Ge(OH)2⁺ + Cl + 2e⁻ channel in electron ionization of gaseous GeCl(OH)2 | B2GP-PLYP-D3(BJ)//ωB97X-D3(BJ) (remark: not checked against measurements) | thermochemical threshold at 0 K: 11.49 eV
gas-phase ion-pair formation e⁻ + GeCl3(acac) → GeCl2(acac)⁺ + Cl⁻ + e⁻, acac: acetylacetonato | r2SCAN-D4//ωB97X-D3(BJ) (remark: not checked against measurements) | thermochemical threshold at 0 K: 5.83 eV